Computed values

| Compound | Space group | System | Theory | Remark | Result |
|---|---|---|---|---|---|
| orthorhombic niobium tungsten titanium oxide NbWTi2O8 | Cmmm | neutral O vacancy defect (next to 2 Ti and 1 W), 24-site supercell | PBE | - | D(E) averaged from about 0.4 eV below to about 0.4 eV above E_F 0.464 states/eV per atom |
| SnSi2Ge3 | P3m1 | P substituting for Ge (next to 1 Ge and 3 Sn), 1 in 12 | r2SCAN | doubtful | D(E) averaged from about 0.4 eV below to about 0.4 eV above E_F 0.164 states/eV per atom |
| NiSi2 | Fm-3m | Co substituting for Ni, 12.5% Co | PBEsol | - | D(E) averaged from about 0.4 eV below to about 0.4 eV above E_F 0.244 states/eV per atom |
| rhombohedral ZrNbCN | R3m | B on the C site, 25% B-doped | revTPSS | - | D(E) averaged from about 0.4 eV below to about 0.4 eV above E_F 0.326 states/eV per atom |
| fluorite-type Al2Cu | - | neutral Cu vacancy defect, 24-site supercell | PBEsol | - | D(E) averaged from about 0.4 eV below to about 0.4 eV above E_F 0.304 states/eV per atom |
| trigonal hafnium titanium carbide Hf2TiC3 | P-3m1 | - | r2SCAN | - | D(E) averaged from about 0.4 eV below to about 0.4 eV above E_F 0.128 states/eV per atom |
| γ′-TaCo3 | - | neutral Co vacancy defect, 32-site supercell | PBEsol | - | D(E) averaged from about 0.4 eV below to about 0.4 eV above E_F 1.099 states/eV per atom |
| orthorhombic TaSiCSn | Pmm2 | Al on the Ta site, 25% Al-doped | optB86b-vdW | - | D(E) averaged from about 0.4 eV below to about 0.4 eV above E_F 0.408 states/eV per atom |
| hexagonal tantalum niobium nitride TaNb2N3 | P-6m2 | W on the Nb site, 1-in-8 replacement | r2SCAN | doubtful: the average over energy may be far from the value at the Fermi level itself, and can even change the other way | D(E) averaged from about 0.4 eV below to about 0.4 eV above E_F 0.088 states/eV per atom |
| trigonal PtSeTe | P3m1 | - | r2SCAN+D3(BJ) | - | D(E) averaged from about 0.4 eV below to about 0.4 eV above E_F 0.284 states/eV per atom |
| orthorhombic molybdenum boride Mo5B6 | Cmmm | vanadium on the Mo site (site 1 of 3), 10% V-doped | r2SCAN+SOC | - | D(E) averaged from about 0.4 eV below to about 0.4 eV above E_F 0.375 states/eV per atom |
| rhombohedral vanadium tantalum carbide VTaC2 | R-3m | - | LDA | - | D(E) averaged from about 0.4 eV below to about 0.4 eV above E_F 0.417 states/eV per atom |
| Ba2CaIrO6 | Fm-3m | Pd substituting for Ir, 1 in 4 | PBE | not the ground state; doubtful | D(E) averaged from about 0.4 eV below to about 0.4 eV above E_F 0.416 states/eV per atom; cell spin magnetic moment 6.915 Bohr magnetons; highest spin magnetic moment among all atomic sites 1.159 Bohr magnetons |
| tetragonal ruthenium mercury silicide Ru2HgSi | P4/mmm | neutral Ru vacancy defect, 32-site supercell | PBE | - | D(E) averaged from about 0.4 eV below to about 0.4 eV above E_F 0.839 states/eV per atom |
| tetragonal strontium hafnium ruthenium oxide Sr2HfRuO6 | I4/m | F on the O site (6-fold site), 16.7% F-doped | WC | doubtful | D(E) averaged from about 0.4 eV below to about 0.4 eV above E_F 0.289 states/eV per atom; spin polarization P close to the Fermi level -63.62 % |
| orthorhombic intermetallic Ca3Ga8 | Immm | - | revPBE+D3(BJ) | - | D(E) averaged from about 0.4 eV below to about 0.4 eV above E_F 0.353 states/eV per atom |
| β-cobalt | - | Mn substitutional, 12.5% Mn-doped | r2SCAN | - | D(E) averaged from about 0.4 eV below to about 0.4 eV above E_F 0.694 states/eV per atom; spin polarization P close to the Fermi level -51.41 %; cell spin magnetic moment 15.38 Bohr magnetons; highest spin magnetic moment among all atomic sites 3.074 Bohr magnetons |
| monoclinic W3GeSi5 | Cm | neutral O in an interstitial position, 27-site supercell | PBE | - | D(E) averaged from about 0.4 eV below to about 0.4 eV above E_F 0.197 states/eV per atom |
| hexagonal indium aluminum carbide InAl3C3 | P-6m2 | N on the C site (4-fold site), 16.7% N-doped | rSCAN | - | D(E) averaged from about 0.4 eV below to about 0.4 eV above E_F 0.207 states/eV per atom |
| orthorhombic ordered W0.8Mo0.2N | Amm2 | Zr on the W site (site 3 of 4), 12.5% Zr-doped | PBE | - | D(E) averaged from about 0.4 eV below to about 0.4 eV above E_F 0.481 states/eV per atom |
| tetragonal ordered Al0.5Ga0.5As | P4/mmm | - | PBE | - | D(E) averaged from about 0.4 eV below to about 0.4 eV above E_F 0.482 states/eV per atom |
| rhombohedral GaInAsSb | R3m | Se on the As site, 1-in-7 replacement | rev-vdW-DF2 | - | D(E) averaged from about 0.4 eV below to about 0.4 eV above E_F 0.166 states/eV per atom |
| spinel copper cobalt sulfide | - | - | PBE | - | D(E) averaged from about 0.4 eV below to about 0.4 eV above E_F 0.483 states/eV per atom |
| monoclinic tantalum tungsten silicide TaWSi4 | C2/m | - | r2SCAN+SOC | - | D(E) averaged from about 0.4 eV below to about 0.4 eV above E_F 0.231 states/eV per atom |